GFN1-xTB (tight binding) gives hexagonal-diamond Ge (P63/mmc) a min. optical phonon freq. at Γ (imag. as negative) of 48.44 cm⁻¹.

DFT-PBE predicts that La2YLuO6 (P3m1) has a min. optical phonon freq. at Γ (imag. as negative) of 60.83 cm⁻¹, a ⟨ε∞⟩ of 4.560, a polarization-averaged long-wavelength refractive index of 2.135 and an optical anisotropy Δn (ne − no) of -0.021.

PET-OMat-S (machine-learned potential) gives InAlPAs (R3m, no. 160) (on the lattice of InGaPAs) a min. optical phonon freq. at Γ (imag. as negative) of 68.70 cm⁻¹.

DFT-PBE gives CaCdF4 (Cmmm) (remark: doubtful) a min. optical phonon freq. at Γ (imag. as negative) of 94.08 cm⁻¹.

WC predicts that InScO3 (P3m1) has a min. optical phonon freq. at Γ (imag. as negative) of 135.1 cm⁻¹.

DFT-PBEsol gives MgZr (R-3m, no. 166) a min. optical phonon freq. at Γ (imag. as negative) of 110.6 cm⁻¹.

DFT-PBEsol gives wurtzite AlAs (P63mc, no. 186) (-3% biaxial strain in the (10-10) plane) a min. optical phonon freq. at Γ (imag. as negative) of 57.12 cm⁻¹.

PET-OMat-S (machine-learned potential) gives ordered Cd0.5Zn0.5S (R3m, no. 160) a min. optical phonon freq. at Γ (imag. as negative) of 54.70 cm⁻¹.

PBE+D3 predicts that LiAgClBr (P4/mmm, no. 123) (+2.4% biaxial strain in the (100) plane, other dimensions held) has a min. optical phonon freq. at Γ (imag. as negative) of -139.6 cm⁻¹.

DFT-PBEsol gives chalcopyrite AgInSe2 (I-42d, no. 122) a min. optical phonon freq. at Γ (imag. as negative) of 25.92 cm⁻¹.

DFT-PBEsol gives MoAg (Cmmm, no. 65) (+2.4% uniaxial strain along [100], other dimensions held) a min. optical phonon freq. at Γ (imag. as negative) of 88.14 cm⁻¹.

PET-MAD-S 1.6 (machine-learned potential) gives fluorite-type SnO2 (Fm-3m) a min. optical phonon freq. at Γ (imag. as negative) of 310.3 cm⁻¹.

PET-MAD-S 1.6 (machine-learned potential) predicts that ordered ZrGe0.75Sn0.25 (P3m1, no. 156) has a min. optical phonon freq. at Γ (imag. as negative) of 43.56 cm⁻¹.

DFT-PBE gives hcp Ag (-0.75% biaxial strain in the (0001) plane) a min. optical phonon freq. at Γ (imag. as negative) of 63.22 cm⁻¹.

DFT-PBEsol predicts that CuAl2-type Zr2Rh (-1.5% biaxial strain in the (001) plane) has a min. optical phonon freq. at Γ (imag. as negative) of 96.96 cm⁻¹.

DFT-r2SCAN gives MoSi2-type AlAu2 (I4/mmm) a min. optical phonon freq. at Γ (imag. as negative) of 86.33 cm⁻¹.